YZrPt in Pnma / r²SCAN / imaginary part of the interband dielectric function at 3 eV: 11 / imaginary part of the interband dielectric function at 5 eV: 13